Simulation summary

formula, symmetry, case, functional, work function [eV]
Co2Ni, I4/mmm, "(110) surface, 8.6 Å film", AM05, 4.51
ZrNi2Si2, I4/mmm, "(100) surface, 7.5 Å film", DFT-r2SCAN, 4.62